## GaLuO3 (gallium lutetium oxide) (R32, rhombohedral)
MACE-MPA-0+D3(BJ) (machine-learned potential) results
elastic constant C44: 69.62 GPa
VRH Poisson's ratio: 0.325
isotropic aggregate VP: 5.820 km/s
shear sound speed (polycrystalline): 2.965 km/s
θD from elastic constants: 436.8 K

## MgZn3O4 (magnesium zinc oxide) (Pm, monoclinic), at 4 GPa
MACE-MPA-0 (machine-learned potential) results
volume: 12.0 A^3/atom